Computed values

1. LaMnZn$_{2}$ (P4/mmm): DFT-PBEsol density of states within about 0.2 eV of the Fermi energy 0.781 states/eV per atom, mean carrier speed at the Fermi energy 3.628 10⁵ m/s, spin polarization P close to the Fermi level -16.04 %, maximum spin magnetic moment on a single atom 3.357 μ_B
2. BaHfZn$_{2}$ (P4/mmm), uniaxial strain ε = +2% along [110]: DFT (r2SCAN) density of states within about 0.2 eV of the Fermi energy 0.559 states/eV per atom, σ$_{uniaxial}$ (tensile > 0) 1.842 GPa
3. Co$_{5}$Cu (P-62m), uniaxial strain ε = +3.6% along [1-100]: DFT (r2SCAN) density of states within about 0.2 eV of the Fermi energy 0.642 states/eV per atom, spin polarization P close to the Fermi level -58.37 %, maximum spin magnetic moment on a single atom 1.824 μ_B
4. Au$_{3}$Ag$_{2}$Cu$_{2}$In$_{2}$ (P3m1): revPBE density of states within about 0.2 eV of the Fermi energy 0.272 states/eV per atom
5. chromium metal (Im-3m): WC+SOC density of states within about 0.2 eV of the Fermi energy 0.680 states/eV per atom, mean carrier speed at the Fermi energy 5.384 10⁵ m/s
6. OsNi$_{2}$Si (Fm-3m), in the MnNi$_{2}$Si lattice: DFT (LDA) density of states within about 0.2 eV of the Fermi energy 0.962 states/eV per atom, mean carrier speed at the Fermi energy 2.175 10⁵ m/s, maximum spin magnetic moment on a single atom 0.000 μ_B
7. PtBi2 (P31m), -3% biaxial strain in the (0001) plane: DFT-PBE (remark: doubtful) density of states within about 0.2 eV of the Fermi energy 0.313 states/eV per atom
8. In2SbBi (P4mm), +2.25% uniaxial strain along [100]: DFT (LDA) density of states within about 0.2 eV of the Fermi energy 0.311 states/eV per atom, mean carrier speed at the Fermi energy 6.301 10⁵ m/s
9. FePt2Ni (P4/mmm), -1% uniaxial strain along [001]: revPBE density of states within about 0.2 eV of the Fermi energy 0.794 states/eV per atom, mean carrier speed at the Fermi energy 3.741 10⁵ m/s, spin polarization P close to the Fermi level -53.68 %, maximum spin magnetic moment on a single atom 3.177 μ_B
10. SrGa$_{2}$Al$_{2}$ (C2/m): DFT-PBE density of states within about 0.2 eV of the Fermi energy 0.247 states/eV per atom
11. cubic niobium mononitride: DFT-PBEsol density of states within about 0.2 eV of the Fermi energy 0.442 states/eV per atom, mean carrier speed at the Fermi energy 8.882 10⁵ m/s, energy relative to the WC-type phase 178.2 meV/atom
12. MnPdTe2 (P-3m1), -1.5% uniaxial strain along [0001]: DFT-PBEsol density of states within about 0.2 eV of the Fermi energy 0.542 states/eV per atom, spin polarization P close to the Fermi level 8.83 %, maximum spin magnetic moment on a single atom 3.498 μ_B, elastic strain energy 0.959 meV/atom, σ$_{uniaxial}$ (tensile > 0) -0.988 GPa
13. Zr$_{3}$MoSi$_{4}$ (Pm), in the Ti$_{3}$MoSi$_{4}$ lattice: DFT-PBE density of states within about 0.2 eV of the Fermi energy 0.505 states/eV per atom
14. PtSi$_{2}$C$_{2}$Sn (Imm2): DFT-PBE (remark: doubtful) density of states within about 0.2 eV of the Fermi energy 0.185 states/eV per atom
15. ilmenite-type manganese metastannate (R-3), [11-20], [0001] shear strain component = +2.25%: WC (remark: not the ground state; doubtful) density of states within about 0.2 eV of the Fermi energy 0.038 states/eV per atom, spin polarization P close to the Fermi level 85.85 %
16. Mo$_{3}$Fe$_{3}$GaGe (Pm), in the Mo$_{3}$Fe$_{3}$SnGe lattice: DFT (r2SCAN) density of states within about 0.2 eV of the Fermi energy 0.513 states/eV per atom, spin polarization P close to the Fermi level -7.03 %, maximum spin magnetic moment on a single atom 2.756 μ_B
17. TiNbRu$_{4}$ (F-43m): rSCAN density of states within about 0.2 eV of the Fermi energy 1.083 states/eV per atom
18. PbGe$_{2}$C (P3m1), -3% isotropic strain within the (0001) plane: DFT (r2SCAN) density of states within about 0.2 eV of the Fermi energy 0.382 states/eV per atom, mean carrier speed at the Fermi energy 6.549 10⁵ m/s
19. L12 Ag3In (Pm-3m): DFT (LDA) (remark: doubtful) density of states within about 0.2 eV of the Fermi energy 0.285 states/eV per atom
20. Zr$_{3}$MoC$_{4}$ (C2/m), uniaxial strain ε = +1.5% along [001]: DFT-PBE density of states within about 0.2 eV of the Fermi energy 0.356 states/eV per atom, elastic strain energy 3.456 meV/atom, σ$_{uniaxial}$ (tensile > 0) 5.971 GPa
21. Ti$_{3}$CoPd$_{2}$Ge$_{3}$ (Amm2), uniaxial strain ε = +2% along [001]: DFT (r2SCAN) density of states within about 0.2 eV of the Fermi energy 0.689 states/eV per atom, elastic strain energy 2.573 meV/atom, σ$_{uniaxial}$ (tensile > 0) 2.884 GPa
22. PbFe$_{2}$HfO$_{6}$ (R32): DFT (LDA) density of states within about 0.2 eV of the Fermi energy 0.625 states/eV per atom, spin polarization P close to the Fermi level -42.93 %, maximum spin magnetic moment on a single atom 3.100 μ_B
23. Cr$_{3}$SiP (P-42$_{1}$m): DFT-PBEsol density of states within about 0.2 eV of the Fermi energy 0.618 states/eV per atom, spin polarization P close to the Fermi level 48.73 %, maximum spin magnetic moment on a single atom 1.317 μ_B
24. AuCuSnBi (P2/m), uniaxial strain ε = -1.6% along [010]: DFT-PBE density of states within about 0.2 eV of the Fermi energy 0.410 states/eV per atom, elastic strain energy 0.956 meV/atom
25. ordered Si$_{0.5}$Ge$_{0.2}$Sn$_{0.3}$ (Cm), +3% isotropic strain within the (001) plane: PW91 (remark: doubtful: the k-mesh, or the interpolation on it, may be too coarse) density of states within about 0.2 eV of the Fermi energy 0.077 states/eV per atom
26. CoNi$_{2}$Al$_{3}$ (P4/mmm), [100], [001] shear strain component = +6.75%: r2SCAN+rVV10 density of states within about 0.2 eV of the Fermi energy 0.436 states/eV per atom
27. InSn (P6$_{3}$/mmc), -0.5% isotropic strain within the (11-20) plane: DFT (LDA) (remark: doubtful) density of states within about 0.2 eV of the Fermi energy 0.555 states/eV per atom, mean carrier speed at the Fermi energy 10.61 10⁵ m/s
28. Pt6GeSi2 (P31m): DFT (LDA) density of states within about 0.2 eV of the Fermi energy 0.184 states/eV per atom
29. InGaSe$_{3}$ (P6$_{3}$/mmc), in the InGaS$_{3}$ lattice: DFT-PBE (remark: doubtful) density of states within about 0.2 eV of the Fermi energy 0.025 states/eV per atom
30. MoLi$_{7}$ (Fm-3m): DFT-PBEsol density of states within about 0.2 eV of the Fermi energy 0.484 states/eV per atom, spin polarization P close to the Fermi level -13.32 %, maximum spin magnetic moment on a single atom 2.609 μ_B
31. Al$_{2}$Ni (P-3m1): DFT (r2SCAN) density of states within about 0.2 eV of the Fermi energy 0.359 states/eV per atom, mean carrier speed at the Fermi energy 6.611 10⁵ m/s
32. SnNiPF (P4/mmm), P = 8 GPa: DFT-PBE density of states within about 0.2 eV of the Fermi energy 0.894 states/eV per atom, mean carrier speed at the Fermi energy 2.564 10⁵ m/s, spin polarization P close to the Fermi level -77.73 %, maximum spin magnetic moment on a single atom 0.651 μ_B